Computed values

Y on W's site in amorphous W50Si20N30, mean over sites
functional: PBEsol on r2SCAN geometries
remark: not checked against measurements; a learned potential made the glass; some hops end in hardly any well; only 2 sites gave a value; sites were chosen for an easy hop of the host's atom
barrier to hop into a neighbouring W vacancy: 1.03 eV

antimony in place of an tungsten atom in amorphous Ni55W45, average over sites
functional: PBEsol on r2SCAN geometries
remark: not checked against measurements; a learned potential made the glass; only 1 site gave a value; sites were chosen for an easy hop of the host's atom
barrier to hop into a neighbouring W vacancy: 0.28 eV

beryllium in place of an tungsten atom in amorphous WSi2, average over sites
functional: PBEsol on r2SCAN geometries
remark: not checked against measurements; a learned potential made the glass; sites were chosen for an easy hop of the host's atom
barrier to hop into a neighbouring W vacancy: 0.76 eV